First-principles data

| crystal | system | functional | remark | result |
|---|---|---|---|---|
| gaseous SbH2(SiH3)⁺ | doublet, cation of: dihydrido(silyl)antimony | ωB97X-D3(BJ) | - | ZPE 1.049 eV; minimum harmonic frequency ω_min 82 cm^-1; maximum harmonic vibrational wavenumber 2345 cm^-1 |
| gaseous Sn(iPr)(NMe2) | name: (dimethylamido)(isopropyl)tin | ωB97X-D3(BJ) | - | ZPE 4.775 eV |
| gaseous FeF3⁺ | quintet, cation of: iron trifluoride | ωB97X-D3(BJ) | - | ZPE 0.193 eV |
| gaseous BMeCl2⁻ | doublet, anion of: dichloro(methyl)borane | ωB97X-D3(BJ) | the ion is at best metastable | ZPE 1.134 eV; minimum harmonic frequency ω_min 204 cm^-1; maximum harmonic vibrational wavenumber 3102 cm^-1 |
| gaseous Al(SiCl3)Cl2⁻ | doublet, anion of: dichloro(trichlorosilyl)aluminium | ωB97X-D3(BJ) | - | ZPE 0.240 eV; minimum harmonic frequency ω_min 21 cm^-1; maximum harmonic vibrational wavenumber 554 cm^-1 |
| gaseous TiCl(NMe2) | name: chloro(dimethylamido)titanium | ωB97X-D3(BJ) | - | ZPE 2.257 eV |
| gaseous MoCl2Br2⁺ | doublet, cation of: dibromodichloromolybdenum | ωB97X-D3(BJ) | - | ZPE 0.137 eV; minimum harmonic frequency ω_min 66 cm^-1; maximum harmonic vibrational wavenumber 524 cm^-1 |
| gaseous n-C3F7OCF=CF2⁻ | doublet, anion of: perfluoro(propyl vinyl ether) | ωB97X-D3(BJ) | - | ZPE 1.645 eV |